Computed values

r2SCAN + spin-orbit coupling predicts that conduction-band electrons in Cu2In2TeS3 (C2, No. 5) (remark: The undoped crystal's own electrons and holes change the coefficient by 10 μV/K or more up to 10¹⁸ per cm³ at 600 K and up to 10¹⁹ at 900 K, and the second set's often at heavier doping and lower temperature too. Those values hang on the gap, and on giving electrons and holes the same relaxation time. r2SCAN usually makes a gap too narrow. HSE06 gives these bands a gap of 1.01 eV) has a (PF/τ)_max (300 K) of 1.0 ×10¹⁰ W/(m K² s), a (PF/τ)_max (600 K) of 2.9 ×10¹⁰ W/(m K² s) and a (PF/τ)_max (900 K) of 5.8 ×10¹⁰ W/(m K² s).
r2SCAN + spin-orbit coupling gives holes in witherite (BaCO3) (Pnma) a (PF/τ)_max (300 K) of 14 ×10¹⁰ W/(m K² s), a (PF/τ)_max (600 K) of 21 ×10¹⁰ W/(m K² s) and a (PF/τ)_max (900 K) of 22 ×10¹⁰ W/(m K² s).
HSE06 + spin-orbit coupling gives conduction-band electrons in K2LiAlP2 (Ibam, No. 72) a (PF/τ)_max (300 K) of 13 ×10¹⁰ W/(m K² s), a (PF/τ)_max (600 K) of 34 ×10¹⁰ W/(m K² s) and a (PF/τ)_max (900 K) of 54 ×10¹⁰ W/(m K² s).
r2SCAN + spin-orbit coupling predicts that mobile holes (h⁺) in PtAlTaO6 (P42nm, No. 102) has a (PF/τ)_max (300 K) of 17 ×10¹⁰ W/(m K² s), a (PF/τ)_max (600 K) of 24 ×10¹⁰ W/(m K² s) and a (PF/τ)_max (900 K) of 25 ×10¹⁰ W/(m K² s).
r2SCAN + spin-orbit coupling gives conduction-band electrons in CuAlHfS4 (Imma, No. 74) (remark: The undoped crystal's own electrons and holes change the coefficient by 10 μV/K or more up to 10¹⁸ per cm³ at 600 K and up to 10¹⁹ at 900 K, and the second set's often at heavier doping and lower temperature too. Those values hang on the gap, and on giving electrons and holes the same relaxation time. r2SCAN usually makes a gap too narrow. HSE06 gives these bands a gap of 1.08 eV) a (PF/τ)_max (300 K) of 3.2 ×10¹⁰ W/(m K² s), a (PF/τ)_max (600 K) of 9.7 ×10¹⁰ W/(m K² s) and a (PF/τ)_max (900 K) of 19 ×10¹⁰ W/(m K² s).
r2SCAN + spin-orbit coupling gives mobile holes (h⁺) in Rb2Cr2O7 (rubidium dichromate) (C2/c, No. 15) (remark: The holes are so heavy that they may hop rather than move in bands, which the calculation assumes) a (PF/τ)_max (300 K) of 3.5 ×10¹⁰ W/(m K² s), a (PF/τ)_max (600 K) of 3.5 ×10¹⁰ W/(m K² s) and a (PF/τ)_max (900 K) of 3.2 ×10¹⁰ W/(m K² s).
r2SCAN + spin-orbit coupling predicts that mobile holes (h⁺) in Hg2GeSiP4 (I-4, No. 82) (remark: The undoped crystal's own electrons and holes change the coefficient by 10 μV/K or more up to 10¹⁸ per cm³ at 900 K, and the second set's often at heavier doping and lower temperature too. Those values hang on the gap, and on giving electrons and holes the same relaxation time. r2SCAN usually makes a gap too narrow. HSE06 gives these bands a gap of 1.43 eV) has a (PF/τ)_max (300 K, abs(S) ≥ 100 μV/K) of 11 ×10¹⁰ W/(m K² s).
HSE06 + spin-orbit coupling predicts that mobile holes (h⁺) in α-potassium yttrium tungstate (remark: The holes are so heavy that they may hop rather than move in bands, which the calculation assumes) has a (PF/τ)_max (300 K) of 12 ×10¹⁰ W/(m K² s), a (PF/τ)_max (600 K) of 15 ×10¹⁰ W/(m K² s) and a (PF/τ)_max (900 K) of 16 ×10¹⁰ W/(m K² s).